Computed values

Calculations on a Zn atom (bonded to 5 O; 3.82 Å from the defect) at an O vacancy holding one H (charge +1; as H on metal; the missing O was bonded to 2 In, 1 Ga and 1 Zn; nearest metals Ga at 1.7 Å, In at 2.4 Å, Zn at 2.6 Å, In at 2.8 Å and Zn at 3.2 Å) in glassy InGaZnO4 with r2SCAN meta-GGA (remark: such values missed their lab check; a learned potential made the glass) yield a C_Q(⁶⁷Zn) of 41.1 MHz and an asymmetry parameter of the nuclear quadrupole interaction of 0.67.

With r2SCAN meta-GGA, we obtain for a Zn atom (bonded to 4 O at 1.91 to 2.03 Å) in amorphous phase of In-Ga-Zn-O with 1:3:6 cation stoichiometry (non-defective cell, melt-quench realization 1) (remark: such values missed their lab check; a learned potential made the glass) a C_Q(⁶⁷Zn) of 18.1 MHz and an asymmetry parameter of the nuclear quadrupole interaction of 0.65.

Calculations on a Zn atom (bonded to 4 O at 1.89 to 2.08 Å) in amorphous phase of In-Ga-Zn-O with 2:1:1 cation stoichiometry (non-defective cell, melt-quench realization 7) with r2SCAN meta-GGA (remark: such values missed their lab check; a learned potential made the glass) yield a C_Q(⁶⁷Zn) of -26.2 MHz and an asymmetry parameter of the nuclear quadrupole interaction of 0.43.

Calculations on a Zn atom (bonded to 4 O; 3.73 Å from the defect) at an O vacancy holding one H (charge -1; as H on metal; the missing O was bonded to 1 In, 1 Ga and 2 Zn; nearest metals Zn at 1.9 Å, Ga at 1.9 Å, Zn at 2.4 Å, In at 3.2 Å and Ga at 3.4 Å) in amorphous In-Ga-Zn oxide (In:Ga:Zn = 3:1:2) with LAK on r²SCAN geometries (remark: such values missed their lab check; a learned potential made the glass; it may ionize in a larger cell; metals trap two of the electrons, and in HSE06 such forms are almost never as stable as charge +1) yield a C_Q(⁶⁷Zn) of 17.2 MHz.

With LAK on r²SCAN geometries, we obtain for a Zn atom (bonded to 4 O at 1.94 to 2.03 Å) (the lower in coupling of 2 such) in amorphous In-Zn-O with In:Zn = 1:3 (non-defective cell, melt-quench realization 1) (remark: such values missed their lab check; a learned potential made the glass) a C_Q(⁶⁷Zn) of -15.7 MHz.

With LAK on r²SCAN geometries, we obtain for a Zn atom (bonded to 4 O; 2.75 Å from the defect) at an O vacancy (charge +2; the missing O was bonded to 1 In, 1 Ga and 2 Zn; nearest metals Zn at 2.4 Å, In at 2.5 Å, Zn at 2.7 Å, Zn at 2.9 Å and Ga at 3.0 Å) in amorphous phase of In-Ga-Zn-O with 1:1:2 cation stoichiometry (remark: such values missed their lab check; a learned potential made the glass; includes a lasting rearrangement of the glass) a C_Q(⁶⁷Zn) of 35.6 MHz.

With r2SCAN meta-GGA, we obtain for a Zn atom (with a share of the trapped electrons; neighbours O at 1.95, 1.98 and 1.98 Å; nearest metal Zn at 2.59 Å; 2.32 Å from the defect) at interstitial H (charge -1; as a hydroxyl; nearest metals Zn at 2.3 Å, Zn at 2.4 Å, Ga at 2.6 Å, Ga at 2.6 Å and Ga at 2.9 Å) in amorphous Ga-Zn-O with Ga:Zn = 1:2 (remark: such values missed their lab check; a learned potential made the glass; metals trap two of the electrons, and in HSE06 such forms are almost never as stable as charge +1) a C_Q(⁶⁷Zn) of 18.1 MHz and an asymmetry parameter of the nuclear quadrupole interaction of 0.56.

With LAK on r²SCAN geometries, we obtain for a Zn atom (bonded to 5 O; 3.78 Å from the defect) at an O vacancy (charge +2; the missing O was bonded to 3 In and 2 Zn; nearest metals Zn at 2.2 Å, In at 2.4 Å, In at 2.4 Å, Zn at 2.4 Å and In at 2.6 Å) in amorphous In-Zn-O with In:Zn = 1:2 (remark: such values missed their lab check; a learned potential made the glass) a C_Q(⁶⁷Zn) of -30.7 MHz.